DFT results

| formula | space group | theory | result |
|---|---|---|---|
| HfMnLiSe₄ | Imma, #74 | HSE06 hybrid DFT | calculated bandgap 0.5 eV |
| erbium chloride | P6₃/mmc, #194 | r2SCAN+rVV10 | mean atomic volume 31 Å³/atom |
| SnCdAu | F4̄3m, #216 | the Boltzmann equation for a metal (on r2SCAN's electron-phonon coupling, with PBEsol's spin-orbit correction) | electron mean free path at 300 K 14.8 nm; intrinsic (phonon-limited) resistivity ρe-ph at T = 300 K (r²SCAN plus SOC correction, if any) 9.45 μΩ·cm; line resistivity at 8 nm linewidth and 300 K (square cross-section, r2SCAN with any spin-orbit coupling correction) 24.2 μΩ·cm; electron transport relaxation time τtr at 300 K (Drude model, r2SCAN, incl. any SOC correction) 12.0 fs; r2SCAN electrical resistivity anisotropy ratio (max/min, including any SOC correction) 1.00; minimum over directions of the phonon-limited resistivity ρ at 300 K (r2SCAN, with SOC correction if any) 9.45 μΩ·cm |
| Ti₃ON₃ | I4̄3m, #217 | phonons alone in r2SCAN, at 300 K | r2SCAN electron mean free path at 300 K, including any spin-orbit correction 2.8 nm; resistivity due to electron-phonon scattering at 300 K 140.20 μΩ·cm |
| Sr₂LiGe₃ | Fmmm, #69 | r2SCAN+rVV10 | E_f -0.7 eV/atom |
| melilite-type ZnBa₂Ge₂O₇(001) surface | - | r2SCAN meta-GGA | surface energy σ 0.9 J/m2 |
| Sn₃Hf₅ | P6₃/mcm, #193 | Eliashberg theory (on r2SCAN's linear response, with PBEsol's spin-orbit correction) | Sommerfeld constant from r2SCAN with any spin-orbit coupling correction included 10.41 mJ/(mol K²); anisotropic Eliashberg Tc (r2SCAN, with any spin-orbit correction) 0.0 K; electron-phonon coupling strength 0.31; r2SCAN superconducting transition temperature from isotropic Eliashberg theory including any spin-orbit correction 0.0 K; product λ⟨ω²⟩ of EPC constant and mean square phonon frequency in r2SCAN, with any SOC correction 47 meV²; electron-phonon-coupling-weighted log-average phonon energy 10.1 meV |
| Zn₂Cr₅P₆O₂₄ | P1̄, #2 | r2SCAN+U | bulk modulus K 146 GPa |
| Sc2MnNi3 | P63/mmc | phonons alone in PBEsol, with the spins held in order, at 300 K | phonon-limited electron MFP at 300 K 6.6 nm; resistivity due to electron-phonon scattering at 300 K 30.26 μΩ·cm |
| ScAsS₃(001) surface | P2₁/m, #11 | r2SCAN+D4 | IP 6.2 eV |
| Cd3CrO6 | P-1 | HSE06, with r2SCAN's spin-orbit correction | calculated absorber energy bandgap (Eg) in the photodiode 2.83 eV |
| CrW₇ | R3̄m, #166 | r2SCAN meta-GGA | E_f 0.1 eV/atom |
| Sn₂CuBa | Cmcm, #63 | r2SCAN meta-GGA | E_f -0.5 eV/atom |
| AlZnBS₄ | I4̄, #82 | HSE06 hybrid DFT | calculated bandgap 4.1 eV |
| HfSe3 | P21/m | HSE06+D3 | E_f -1.2 eV/atom |
| HfTe3 | P21/m | r2SCAN+rVV10 | crystallographic density Dx 8.00 g/cm3; ΔE vs. competing phases 13 meV/atom; atomization energy per atom 4.28 eV/atom; N(EF) 0.30 per eV per atom |